First-principles data

lithium ruthenium oxide (LiRuO$_3$) (#167), (11-20) face, film thickness 7.6 Å
functional: HSE06
calculated energy band gap: 0.00 eV

Y$_3$Ag$_3$Si$_2$Ge (#157)
functional: r2SCAN
D(E) averaged from about 0.4 eV below to about 0.4 eV above E$_F$: 0.152 states/eV per atom

cadmium zinc sulfide (Cd$_2$Zn$_3$S$_5$) (#5), (100) face, film thickness 17.6 Å
functional: PBEsol
electron affinity: 4.58 eV

Ba$_2$AuO$_2$Br(11-20) surface (#166), film thickness 4.3 Å
functional: HSE06
calculated energy band gap: 3.25 eV

Au5In (P2/m), (110) surface, 8.5 Å film
functional: r2SCAN+D3(BJ)+SOC
remark: doubtful: it includes the strain energy of another functional's geometry
specific surface energy: 1.14 J/m2

intermetallic Mn$_5$Ga$_6$(001) surface (#71), film thickness 5.9 Å
functional: HSE12
remark: doubtful: it includes the strain energy of another functional's geometry
specific surface energy: 0.61 J/m2

intermetallic Sc$_6$IrCo$_5$(010) surface (#65), film thickness 19.7 Å
functional: r2SCAN
calculated energy band gap: 0.00 eV

intermetallic LaYAgZn(110) surface (#99), film thickness 7.7 Å
functional: PBEsol
specific surface energy: 1.03 J/m2